Calculated properties

r2SCAN with spin-orbit coupling gives germanium ditelluride in I-42d a r2SCAN+SOC band gap of 0.25 eV. When GeTe2 (phase not stated) is measured, the optical gap is 0.7 eV (film, crystallised by annealing at 200 C, 100 nm thick, Tauc plot).
r2SCAN with spin-orbit coupling predicts that digallium tritelluride in Imm2 has a r2SCAN+SOC band gap of 0.55 eV. As measured, Ga2Te3 (defect zincblende, F-43m) has a band gap of 1.35 eV.
r2SCAN with spin-orbit coupling gives Sc5PtBi5PbSr12O36 in P1 a r2SCAN+SOC band gap of 0.95 eV.